First-principles data

When Pd$_{4}$Zr$_{3}$ (space group No. 148) is calculated with r²SCAN, the width of the energy range where the principal components of Re ε differ in sign is 0.00 eV and the mean imaginary part of the interband dielectric function from 800 to 2500 nm is 43.
We ran r²SCAN+rVV10 on AuBi$_{8}$Pd$_{3}$ (space group No. 148) and found that its mean imaginary part of the interband dielectric function from 800 to 2500 nm is 61.